Compound	Space group	Case	Functional	Conduction-band effective mass [m_0]
Cs3MoO3H3	R3, no. 146	using the Cs3MoO3F3 cell parameters	DFT-HSE06	0.99